DFT results

Within TASK on r2SCAN geometries, SiGe (F-43m) with Sb on 0.926% of the Si sites (2.2×10²⁰ cm⁻³) (ordered alloy, periodic array of neutral dopants, at the undoped r2SCAN lattice, no spin-orbit coupling) (remark: the same calculation in HSE06 missed its lab check) is found to have an EF − E_VBM of 1.194 eV, an optical effective mass of the conduction electrons of 0.315 m0 and a Drude plasma frequency of 0.975 eV.

Within HSE06 on r2SCAN geometries, R3m InGaZnO₄ with 11.1% of the Zn atoms replaced by W (1.4×10²¹ cm⁻³) (crystalline, separate Ga and Zn layers, periodic dopants (q = 0, site sym. m), undoped r2SCAN cell, w/o SOC) (remark: this method missed its lab check) is found to have an EF − E_VBM of 4.809 eV, a doping-induced increase in optical bandgap of 1.819 eV, an optical effective mass of the conduction electrons of 0.597 m0 and a Drude plasma frequency of 2.51 eV.